Simulation summary

Crystal	Space group	Method	Result
ScFeZn₄O₇	No. 194	r2SCAN+U	largest site-resolved magnetic moment 3.77 μ_B; J_s 0.00 T; energy of the lowest non-ferromagnetic order relative to the ferromagnetic state -228 meV per magnetic atom
TaFe₃Se₅	No. 11	r2SCAN+rVV10	largest site-resolved magnetic moment 3.07 μ_B; J_s 0.00 T; abs(P(E_F)) 0.00 %; energy of the lowest non-ferromagnetic order relative to the ferromagnetic state -215 meV per magnetic atom
TcCCl7	P-1	r2SCAN+rVV10	largest site-resolved magnetic moment 1.63 μ_B; J_s 0.11 T; abs(P(E_F)) 100 %; energy of the lowest non-ferromagnetic order relative to the ferromagnetic state 16 meV per magnetic atom
Al₆FeCrZrHf₃	No. 156	r²SCAN	largest site-resolved magnetic moment 2.89 μ_B; J_s 0.06 T; abs(P(E_F)) 38 %; energy of the lowest non-ferromagnetic order relative to the ferromagnetic state -71 meV per magnetic atom